Simulation summary

formula & space group & case & theory & remark & result \\
\hline
TaN & P-62m & Pt migration by the interstitial mechanism & RPBE on r²SCAN geometries & not checked against measurements; may not be converged with the cell's size & highest saddle-point energy along the Pt diffusion path relative to bulk Pt 10.24 eV \\
moly disilicide (MoSi2) & I4/mmm & cobalt diffusing interstitially & optB86b-vdW on r²SCAN geometries & not checked against measurements; may not be converged with the cell's size & highest saddle-point energy along the Co diffusion path relative to bulk Co 5.22 eV \\
Hf & P63/mmc & Ni migration by the interstitial mechanism & RPBE on r²SCAN geometries & not checked against measurements; a lower path may be missing & highest saddle-point energy along the Ni diffusion path relative to bulk Ni 1.53 eV \\